{"formula": "LaAg3Ga", "sg": "Cm", "xc": "r2SCAN meta-GGA", "interband contribution to ε2 at 3 eV": 10, "interband contribution to ε2 at 5 eV": 6.3}
{"formula": "La2GaSi3", "sg": "Pmm2", "xc": "r2SCAN meta-GGA", "interband contribution to ε2 at 3 eV": 12, "interband contribution to ε2 at 5 eV": 7.6}
{"formula": "ZrAg2Zn", "sg": "F-43m", "xc": "r2SCAN meta-GGA", "interband contribution to ε2 at 3 eV": 6.1, "interband contribution to ε2 at 5 eV": 14}
{"formula": "Y2PtGa", "sg": "P2_1/m", "xc": "r2SCAN meta-GGA", "interband contribution to ε2 at 0.5 eV": 50, "interband contribution to ε2 at 0.75 eV": 51, "interband contribution to ε2 at 1 eV": 43, "interband contribution to ε2 at 1.25 eV": 28, "interband contribution to ε2 at 1.5 eV": 19, "interband contribution to ε2 at 2 eV": 15}
{"formula": "La2Ni12P7", "sg": "P-6", "xc": "r2SCAN meta-GGA", "interband contribution to ε2 at 0.5 eV": 93, "interband contribution to ε2 at 0.75 eV": 48, "interband contribution to ε2 at 1 eV": 43, "interband contribution to ε2 at 1.25 eV": 26, "interband contribution to ε2 at 1.5 eV": 21, "interband contribution to ε2 at 2 eV": 13}
{"formula": "Ca6RhPt", "sg": "Amm2", "xc": "r2SCAN+rVV10", "interband contribution to ε2 at 0.5 eV": 57, "interband contribution to ε2 at 0.75 eV": 39, "interband contribution to ε2 at 1 eV": 29, "interband contribution to ε2 at 1.25 eV": 25, "interband contribution to ε2 at 1.5 eV": 15, "interband contribution to ε2 at 2 eV": 9.3}
{"formula": "LiPd6Bi", "sg": "P4/mmm", "xc": "r2SCAN meta-GGA", "interband contribution to ε2 at 3 eV": 13, "interband contribution to ε2 at 5 eV": 5.3}
{"formula": "BaLaZn10", "sg": "Pmmm", "xc": "r2SCAN meta-GGA", "interband contribution to ε2 at 0.5 eV": 63, "interband contribution to ε2 at 0.75 eV": 46, "interband contribution to ε2 at 1 eV": 32, "interband contribution to ε2 at 1.25 eV": 34, "interband contribution to ε2 at 1.5 eV": 34, "interband contribution to ε2 at 2 eV": 32}
{"formula": "Y4GaTe2Se", "sg": "P2/m", "xc": "r2SCAN+rVV10", "interband contribution to ε2 at 0.5 eV": 9.6, "interband contribution to ε2 at 0.75 eV": 13, "interband contribution to ε2 at 1 eV": 17, "interband contribution to ε2 at 1.25 eV": 13, "interband contribution to ε2 at 1.5 eV": 11, "interband contribution to ε2 at 2 eV": 7.5}
{"formula": "CaScB12", "sg": "P4/mmm", "xc": "r2SCAN meta-GGA", "interband contribution to ε2 at 3 eV": 6.6, "interband contribution to ε2 at 5 eV": 8.1}
{"formula": "SnBi3", "sg": "Pmm2", "xc": "r2SCAN+rVV10", "interband contribution to ε2 at 3 eV": 5.8, "interband contribution to ε2 at 5 eV": 2.5}
{"formula": "HfCoCu", "sg": "Cmcm", "xc": "r2SCAN meta-GGA", "interband contribution to ε2 at 3 eV": 14, "interband contribution to ε2 at 5 eV": 9.0}
{"formula": "Ba6AsSe2Cl3", "sg": "C2/m", "xc": "r2SCAN+rVV10", "interband contribution to ε2 at 0.5 eV": 0.39, "interband contribution to ε2 at 0.75 eV": 0.29, "interband contribution to ε2 at 1 eV": 0.22, "interband contribution to ε2 at 1.25 eV": 0.17, "interband contribution to ε2 at 1.5 eV": 0.16, "interband contribution to ε2 at 2 eV": 0.18}
{"formula": "Rh4Ge3P", "sg": "Pm", "xc": "r2SCAN meta-GGA", "interband contribution to ε2 at 0.5 eV": 11, "interband contribution to ε2 at 0.75 eV": 9.0, "interband contribution to ε2 at 1 eV": 8.5, "interband contribution to ε2 at 1.25 eV": 9.8, "interband contribution to ε2 at 1.5 eV": 14, "interband contribution to ε2 at 2 eV": 21}
{"formula": "Ag3Au4Sn", "sg": "I4/mmm", "xc": "r2SCAN meta-GGA", "interband contribution to ε2 at 3 eV": 6.8, "interband contribution to ε2 at 5 eV": 4.3}
{"formula": "Ni2InTe", "sg": "Pbcm", "xc": "r2SCAN meta-GGA", "interband contribution to ε2 at 3 eV": 13, "interband contribution to ε2 at 5 eV": 8.9}